Simulation summary

We ran r²SCAN+rVV10 on monoclinic AsS₂ (space group P2₁, no. 4) and found that its formation energy per atom is -0.12 eV per atom.
When rhombohedral Bi₄InTi₃Rb₂ (space group R-3m, no. 166) is calculated with PBEsol, the formation energy per atom is -0.30 eV per atom.
We ran r2SCAN on trigonal Th₄Al₃Y₁₀N₁₂ (space group P-3m1, no. 164) and found that its formation energy per atom is -1.59 eV per atom.
When monoclinic Al₂YLuO₆ (space group P2₁/m, no. 11) is calculated with r2SCAN, the formation energy per atom is -3.63 eV per atom.
We ran r2SCAN on monoclinic Bi₅La₃O₁₂ (space group C2/m, no. 12) and found that its formation energy per atom is -2.20 eV per atom.
We ran r2SCAN on orthorhombic MgSi₂B₁₂ (space group Cmc2₁, no. 36) and found that its formation energy per atom is -0.11 eV per atom.
We ran r2SCAN on Cs2La2ThTi2O10 (space group I4/mmm) and found that its formation energy per atom is -3.34 eV per atom.
We ran r²SCAN+rVV10 on cubic Ce₄Si₃ (space group I-43d, no. 220) and found that its formation energy per atom is -0.65 eV per atom.
We ran r2SCAN on tetragonal PtRuNi₂ (space group P4/mmm, no. 123) and found that its formation energy per atom is 0.05 eV per atom.
We ran r2SCAN on monoclinic Zr₂Sc₄YCsN₈ (space group P2₁/m, no. 11) and found that its formation energy per atom is -1.84 eV per atom.
We ran r2SCAN on Ba3MoN4 (space group Pbca) and found that its formation energy per atom is -1.08 eV per atom.
When Fe3Co2As4 (space group Cm) is calculated with r2SCAN, the formation energy per atom is -0.08 eV per atom.
When monoclinic RbSiF₅ (space group C2, no. 5) is calculated with r²SCAN+rVV10, the formation energy per atom is -3.40 eV per atom.
When orthorhombic Si₉O₁₇ (space group Immm, no. 71) is calculated with r2SCAN, the formation energy per atom is -2.92 eV per atom.
We ran r²SCAN+rVV10 on AgHg2AlO4 (space group P-421c) and found that its formation energy per atom is -1.22 eV per atom.
We ran HSE06 on monoclinic Sn₂Cu₃NaO₆ (space group C2/m, no. 12) and found that its formation energy per atom is -1.27 eV per atom.
We ran r2SCAN on tetragonal Zn₂Ir₂NiGe₂ (space group P4/mmm, no. 123) and found that its formation energy per atom is -0.22 eV per atom.
When trigonal Zn₄Sb₂O₉ (space group P-3c1, no. 165) is calculated with HSE06, the formation energy per atom is -1.44 eV per atom.
We ran r2SCAN on LiSrSb (space group P63/mmc) and found that its formation energy per atom is -1.13 eV per atom.
We ran r2SCAN on tetragonal Al₄CON₂ (space group I-42m, no. 121) and found that its formation energy per atom is -1.51 eV per atom.
We ran r2SCAN on hexagonal SnAgLa₃S₇ (space group P6₃, no. 173) and found that its formation energy per atom is -1.76 eV per atom.
When orthorhombic Cu₇V₁₀Mg (space group Amm2, no. 38) is calculated with r2SCAN, the formation energy per atom is 0.02 eV per atom.
When hexagonal Mg₃₂TeSe₂₅S₆ (space group P-6m2, no. 187) is calculated with PBEsol, the formation energy per atom is -1.27 eV per atom.
We ran r2SCAN on monoclinic CuIrNd₂ (space group P2₁/m, no. 11) and found that its formation energy per atom is -0.54 eV per atom.